* SiH2Cl2* dissociation to SiHCl2* + H* on the (10-12) face of Si-terminated NbSi2 carrying 7.8 CH3 per nm², lateral cell area: 1.53 nm²: optB88-vdW//rev-vdW-DF2 (remark: not checked against measurements; the surface itself rearranges; it may split as it lands; may include a further rebuilding of the surface) reaction energy (each species adsorbed separately) -0.33 eV
* [CH3][N]1[Si]2[N]([CH3])[C]12[CH3]* → cyclo[C(CH3)N(CH3)SiN(CH3)]* over Co(0001): optB88-vdW//rev-vdW-DF2 (remark: not checked against measurements) reaction energy (each species adsorbed separately) 0.35 eV
* fivefold site of ScF3(100), ligand transfer F* + AlCl(CH3)2 → Cl* + AlF(CH3)2, which hands Cl to a top Sc atom (originally bonded to 5 F; already with 1 Cl in place of as many F), A = 1.62 nm² per surface cell: r²SCAN+rVV10 (remark: not checked against measurements; other bonds change too) reaction energy (from the separated reactants to the separated products) 0.14 eV, reaction energy (from the separated reactants to the adsorbed products, before desorption) -1.76 eV, desorption energy of the gaseous product 1.90 eV
* amorphous Si2N2O with 1.7 NH2, 3.4 OH and 3.4 NH per nm², etch step (*N)(*O)2SiF + HF(g) + H2O(g) → (*N)(*O)SiF2 + *OH + H2O(g) (HF breaking the Si-O back bond, with H2O as the proton's relay), at the Si that starts bonded to F at 1.59, O at 1.62, O at 1.62 and N at 1.70 Å, whose 1.62 Å bond breaks, 1.18 nm² cell: rev-vdW-DF2//r²SCAN+rVV10 (remark: not checked against measurements; its edge-sharing tetrahedra may be unusually reactive; one patch of a glass that a learned potential made; one site of one small amorphous model; the surface is metastable, as it has a lower form) reaction energy (from the separated reactants to the separated products) -0.06 eV, reaction energy (from the separated reactants to the adsorbed products, before desorption) -0.64 eV